Formula	Symmetry	Case	Method	Remark	Result
monoclinic HfO2	-	substitutional lanthanum impurity at the hafnium site neighboring a substitutional niobium impurity at the hafnium site (La(Hf)–Nb(Hf)), q = +2, S = 1, approximate C1 symmetry	r2SCAN on HSE06 geometries	-	net spin on all the Hf atoms -0.07 electrons; net spin on all the La atoms 0.03 electrons; net spin on all the Nb atoms 0.00 electrons; net spin on all the O atoms 2.04 electrons
HfZrO4	Pc	Ta on Hf's site next to Y on Zr's site, polar orthorhombic phase, Hf and Zr in alternate (001) planes, charge +1, spin 1/2, about C1 symmetry	hybrid DFT (HSE06)	a lower, rearranged state exists	net spin on all the Hf atoms -0.03 electrons; net spin on all the O atoms 1.04 electrons; net spin on all the Ta atoms 0.00 electrons; net spin on all the Y atoms 0.00 electrons; net spin on all the Zr atoms -0.01 electrons